[DFT-PBEsol] Ag2AlInO4 (P-31m): energy of mixing ΔE_mix (reference states: AgInO2 and AgAlO2, both in space group P63/mmc) = 37.41 meV per atom
[DFT-PBEsol] Ag6Al5InO12 (P-31m, no. 162): energy of mixing ΔE_mix (reference states: AgInO2 and AgAlO2, both in space group P63/mmc) = 26.52 meV per atom